DFT results

When Al2Ga2N2PAs (P1) (2 + 2 superlattice) is calculated with DFT (r2SCAN), the computed E$_{gap}$ is 0.0 eV. When ordered In$_{0.5}$Ga$_{0.5}$Se$_{0.5}$S$_{0.5}$ (P2$_1$, No. 4) (superlattice period 2 + 2) is calculated with DFT (r2SCAN), the directional harmonic mean hole mass ⟨1/m$_h$*⟩⁻¹ is 0.443 m0. We ran PBE0@PBE on a sheet of Bi2Se2Te and found that its E$_{vac}$ − E$_{VBM}$ is 6.6 eV. When MnCuCdIn (P4mm, No. 99) is calculated with DFT-PBEsol, the volume is 16 Å^3/atom. When ordered Hf$_{0.5}$Ti$_{0.5}$SiO$_4$ (Cmmm, No. 65) (superlattice period 1 + 1) is calculated with DFT-PBE, the volume is 10 Å^3/atom. When an atomically thin sheet of SnS$_2$ (tin disulfide) (bilayer, 0° twist, S atop S) is calculated with PBE+D3(BJ), the computed E$_{gap}$ is 1.5 eV. When rutile (titanium dioxide) is calculated with DFT-PBE, the length of lattice vector a is 4.647 Å, the unit cell dimension c is 2.968 Å, the D$_{calc}$ is 4.139 g/cc, the mean nearest-neighbor separation is 1.960 Å and the average nearest-neighbor distance around Ti (CN = 6) is 1.975 Å. In experiments on TiO2 (P42/mnm), a = 4.594, c = 2.958 Å (rutile, 298 K) and the density is 4.17 g/cm³ (rutile, given as specific gravity). When PtPdSe4 (P2/m) is calculated with PBE+D3(BJ), the average nearest-neighbor distance around Se (CN = 3) is 2.528 Å.